DFT results

compound & space group & case & theory & result \\
\hline
O$_{6}$RuSrTe & P312 & under uniaxial strain of -2.4% in the [0001] direction & LDA & net moment 0.22 μB/atom \\
As$_{3}$Ga$_{2}$In$_{2}$Sb & Cm & - & PET-OMat-S (machine-learned potential) & shear modulus (Hill average) 28.19 GPa; Young's modulus (Hill average) 71.08 GPa; highest zone-centre vibration of the computed cell 235.9 cm⁻¹; Poisson's ratio (Hill average) 0.261; Vickers hardness (empirical estimate) 4.256 GPa; longitudinal speed of sound in a polycrystal 4.063 km/s \\